Task: estimate the r2SCAN meta-GGA result for NZP-type RbZr2(AsO4)3.
Answer: 4p-projected electron count per Rb site in the occupied bands 6.0, centre of gravity of the occupied Rb 4p states with respect to the top of the valence band -8.17 eV, 4d-projected electron count per Zr site in the occupied bands 1.7, centre of gravity of the occupied Zr 4d states with respect to the top of the valence band -3.23 eV, 4s-projected electron count per As site in the occupied bands 0.5 and centre of gravity of the occupied As 4s states with respect to the top of the valence band -8.19 eV

Q: What does r2SCAN meta-GGA give for Li3Sn2Cl7 (lithium tin chloride) (space group Cmc21, No. 36)?
A: The mean Li Bader volume is 4.0 Å³, the mean Sn Bader volume is 24.0 Å³ and the mean Cl Bader volume is 32.4 Å³.